At the HSE06 on r²SCAN+rVV10 geometries level, antipolar orthorhombic (Pbca) HfO2 with Si on 6.25% of the cation sites (clamped to the polar phase's (111) plane at -2% biaxial strain, in its own lowest orientation, one quasi-random Hf30Si2O64 cell) (remark: not checked against measurements) shows an energy relative to the polar Pca21 film of 9.2 meV per formula unit. According to HSE06 on r²SCAN+rVV10 geometries, polar orthorhombic (Pca21) ZrO2 with Y on 6.25% of the cation sites and compensating vacancies on 1.56% of the O sites (clamped to the polar phase's (111) plane at -1% biaxial strain, in its own lowest orientation, one quasi-random Zr30Y2O63 cell) (remark: not checked against measurements) has an energy relative to the polar Pca21 film of -0.1 meV per formula unit. According to LDA, orthorhombic antipolar Hf0.5Zr0.5O2 (space group No. 61, Pbca) containing calcium on 3.12% of its cation sites and charge-balancing oxygen vacancies on 1.56% of its O sites (lattice-matched to the polar phase's (001) plane under 0% biaxial strain, own minimum-energy orientation, cation disorder from a single Zr16Hf15CaO63 SQS) (remark: not checked against measurements) has an energy relative to the polar Pca21 film of -12.2 meV per formula unit. At the HSE06 on r²SCAN+rVV10 geometries level, Al-doped tetragonal (P42/nmc) HfO2 with Al on 6.25% of cation sites and compensating vacancies on 1.56% of O sites (lattice-matched to the polar phase's (001) plane under +2% biaxial strain, own minimum-energy orientation, cation disorder from a single Hf30Al2O63 SQS) (remark: the same calculation in r2SCAN+rVV10 missed its lab check; the tetragonal cell is distorted, and is tetragonal only on average) shows an energy relative to the polar Pca21 film of 18.9 meV per formula unit. According to LDA, monoclinic (P21/c) Hf0.5Zr0.5O2 (clamped to the polar phase's (111) plane at -2% biaxial strain, in its own lowest orientation, one quasi-random Hf16Zr16O64 cell) (remark: not checked against measurements; the monoclinic phase is strongly distorted) has an energy relative to the polar Pca21 film of 18.6 meV per formula unit. At the r²SCAN+rVV10 level, antipolar orthorhombic (Pbca) ZrO2 (clamped to the polar phase's (001) plane at -2% biaxial strain, in its own lowest orientation) (remark: not checked against measurements) shows an energy relative to the polar Pca21 film of -43.2 meV per formula unit. According to r²SCAN+rVV10, antipolar orthorhombic (Pbca) ZrO2 with Ce on 6.25% of the cation sites (clamped to the polar phase's (111) plane at 0% biaxial strain, in its own lowest orientation, one quasi-random Zr30Ce2O64 cell) (remark: not checked against measurements) has an energy relative to the polar Pca21 film of -9.1 meV per formula unit. According to HSE06 on r²SCAN+rVV10 geometries, Mg:HfO2 in the non-polar Pbcn phase, with Mg on 3.12% of cation sites and compensating V_O on 1.56% of O sites (lattice-matched to the polar phase's (001) plane under -1% biaxial strain, own minimum-energy orientation, cation disorder from a single Hf31MgO63 SQS) (remark: not checked against measurements) has an energy relative to the polar Pca21 film of 0.5 meV per formula unit. At the r²SCAN level, monoclinic (P21/c) ZrO2 with Sc on 6.25% of the cation sites and compensating vacancies on 1.56% of the O sites (clamped to the polar phase's (001) plane at -2% biaxial strain, in its own lowest orientation, one quasi-random Zr30Sc2O63 cell) (remark: not checked against measurements) shows an energy relative to the polar Pca21 film of -38.9 meV per formula unit. According to r²SCAN+rVV10, orthorhombic antipolar ZrO2 (space group No. 61, Pbca) containing germanium on 6.25% of its cation sites (lattice-matched to the polar phase's (111) plane under 0% biaxial strain, own minimum-energy orientation, cation disorder from a single Zr30Ge2O64 SQS) (remark: not checked against measurements) has an energy relative to the polar Pca21 film of 18.7 meV per formula unit. According to HSE06 on r²SCAN+rVV10 geometries, antipolar orthorhombic (Pbca) HfO2 with Ca on 3.12% of the cation sites and compensating vacancies on 1.56% of the O sites (clamped to the polar phase's (111) plane at +3% biaxial strain, in its own lowest orientation, one quasi-random Hf31CaO63 cell) (remark: not checked against measurements) has an energy relative to the polar Pca21 film of 1.8 meV per formula unit. According to PBEsol, polar orthorhombic (Pca21) Hf0.5Zr0.5O2 with Ge on 6.25% of the cation sites (lattice-matched to the polar phase's (111) plane under +2% biaxial strain, own minimum-energy orientation, cation disorder from a single Hf15Zr15Ge2O64 SQS) (remark: not checked against measurements) has an energy relative to the polar Pca21 film of 0.0 meV per formula unit. According to r²SCAN, monoclinic P21/c Hf0.5Zr0.5O2 with 6.25% cation-site Sc doping and 1.56% of O sites vacant for charge compensation (lattice-matched to the polar phase's (001) plane under -1% biaxial strain, own minimum-energy orientation, cation disorder from a single Hf15Zr15Sc2O63 SQS) (remark: not checked against measurements) has an energy relative to the polar Pca21 film of -44.1 meV per formula unit. According to HSE06 on r²SCAN+rVV10 geometries, antipolar orthorhombic (Pbca) ZrO2 with Al on 6.25% of the cation sites and compensating vacancies on 1.56% of the O sites (clamped to the polar phase's (001) plane at +1% biaxial strain, in its own lowest orientation, one quasi-random Zr30Al2O63 cell) (remark: not checked against measurements) has an energy relative to the polar Pca21 film of 17.7 meV per formula unit. According to HSE06 on r²SCAN+rVV10 geometries, Ba-doped tetragonal (P42/nmc) ZrO2 with Ba on 3.12% of cation sites and compensating vacancies on 1.56% of O sites (lattice-matched to the polar phase's (001) plane under -2% biaxial strain, own minimum-energy orientation, cation disorder from a single Zr31BaO63 SQS) (remark: the same calculation in r2SCAN+rVV10 missed its lab check) has an energy relative to the polar Pca21 film of 27.6 meV per formula unit. According to PBEsol, Ca-doped tetragonal (P42/nmc) ZrO2 with Ca on 3.12% of cation sites and compensating vacancies on 1.56% of O sites (lattice-matched to the polar phase's (111) plane under -1% biaxial strain, own minimum-energy orientation, cation disorder from a single Zr31CaO63 SQS) (remark: the same calculation in r2SCAN+rVV10 missed its lab check) has an energy relative to the polar Pca21 film of 7.6 meV per formula unit.